First-principles data

Crystal; Symmetry; Case; Method; Remark; Density of electronic states g(E) within roughly 0.2 eV on either side of the Fermi level [states/eV per atom]
InCuPtHf; F-43m; (1 1 0) surface, 4.6 Å thick layer; DFT (LDA); -; 0.661
Ag7Au2; P-62m; (10-10) surface, 6.9 Å thick layer; hybrid DFT (HSE06); doubtful; 0.275